Computed values

Compound & Functional & Remark & Result \\
\hline
amorphous Zr$_{0.48}$Al$_{0.31}$Hf$_{0.21}$O$_{1.845}$ & r2SCAN+rVV10 & a learned potential made the glass & site-averaged Al Born charge 3.01 e; site-averaged Hf Born charge 4.93 e; site-averaged O Born charge -2.36 e; site-averaged Zr Born charge 4.98 e \\
amorphous Si70La13Zr10P7 oxide & r2SCAN+rVV10 & a learned potential made the glass & site-averaged La Born charge 3.86 e; site-averaged O Born charge -1.78 e; site-averaged P Born charge 3.61 e; site-averaged Si Born charge 3.30 e; site-averaged Zr Born charge 4.50 e \\
amorphous Si$_{0.77}$Y$_{0.23}$O$_{1.885}$ & r2SCAN+rVV10 & a learned potential made the glass & site-averaged O Born charge -1.75 e; site-averaged Si Born charge 3.23 e; site-averaged Y Born charge 3.52 e \\
amorphous Zn$_{0.67}$Ga$_{0.33}$O$_{1.165}$ & r2SCAN+rVV10 & a learned potential made the glass & site-averaged Ga Born charge 2.86 e; site-averaged O Born charge -2.01 e; site-averaged Zn Born charge 2.09 e \\
amorphous Ta$_{0.48}$Ti$_{0.27}$La$_{0.25}$O$_{2.115}$ & r2SCAN+rVV10 & a learned potential made the glass & site-averaged La Born charge 4.47 e; site-averaged O Born charge -2.51 e; site-averaged Ta Born charge 5.98 e; site-averaged Ti Born charge 4.83 e \\
amorphous Zn$_{0.41}$Ga$_{0.32}$In$_{0.27}$O$_{1.29}$ & r2SCAN+rVV10 & a learned potential made the glass & site-averaged Ga Born charge 2.84 e; site-averaged In Born charge 3.20 e; site-averaged O Born charge -2.05 e; site-averaged Zn Born charge 2.13 e \\
amorphous Ge$_{0.31}$Te$_{0.06}$Se$_{0.63}$ & r2SCAN+rVV10 & a learned potential made the glass & site-averaged Ge Born charge 2.32 e; site-averaged Se Born charge -1.14 e; site-averaged Te Born charge 0.04 e \\
amorphous Ge$_{0.19}$Si$_{0.11}$As$_{0.29}$Se$_{0.41}$ & r2SCAN+rVV10 & a learned potential made the glass & site-averaged As Born charge 0.04 e; site-averaged Ge Born charge 1.88 e; site-averaged Se Born charge -1.51 e; site-averaged Si Born charge 2.27 e \\
amorphous Hf$_{0.59}$La$_{0.41}$O$_{1.795}$ & r2SCAN+rVV10 & a learned potential made the glass & site-averaged Hf Born charge 4.83 e; site-averaged La Born charge 4.21 e; site-averaged O Born charge -2.55 e \\
amorphous Nb$_{0.67}$Ti$_{0.2}$Pb$_{0.13}$O$_{2.205}$ & r2SCAN+rVV10 & a learned potential made the glass & site-averaged Nb Born charge 6.22 e; site-averaged O Born charge -2.56 e; site-averaged Pb Born charge 3.40 e; site-averaged Ti Born charge 5.14 e \\
amorphous Zn$_{0.64}$Sn$_{0.29}$Ga$_{0.07}$O$_{1.325}$ & r2SCAN+rVV10 & a learned potential made the glass & site-averaged Ga Born charge 2.93 e; site-averaged O Born charge -2.05 e; site-averaged Sn Born charge 3.91 e; site-averaged Zn Born charge 2.16 e \\
amorphous SiLaO$_{x}$N$_{y}$ (Si:La = 67:33, O:N = 45:55) & r2SCAN+rVV10 & a learned potential made the glass & site-averaged La Born charge 4.05 e; site-averaged N Born charge -2.55 e; site-averaged O Born charge -2.23 e; site-averaged Si Born charge 3.19 e \\
amorphous In$_{0.18}$Te$_{0.7}$Se$_{0.12}$ & r2SCAN+rVV10 & a learned potential made the glass & site-averaged In Born charge 3.09 e; site-averaged Se Born charge -2.37 e; site-averaged Te Born charge -0.39 e \\
a-HfO₂-Al₂O₃ (31.6 mol% Al₂O₃, balance HfO₂) & r2SCAN+rVV10 & a learned potential made the glass & site-averaged Al Born charge 2.94 e; site-averaged Hf Born charge 4.82 e; site-averaged O Born charge -2.22 e \\
amorphous Ti$_{0.73}$Hf$_{0.27}$O$_{2}$ & r2SCAN+rVV10 & a learned potential made the glass & site-averaged Hf Born charge 5.39 e; site-averaged O Born charge -2.59 e; site-averaged Ti Born charge 5.09 e \\
amorphous Ge$_{0.08}$As$_{0.28}$Te$_{0.4}$Se$_{0.24}$ & r2SCAN+rVV10 & a learned potential made the glass & site-averaged As Born charge 1.17 e; site-averaged Ge Born charge 2.36 e; site-averaged Se Born charge -1.43 e; site-averaged Te Born charge -0.35 e \\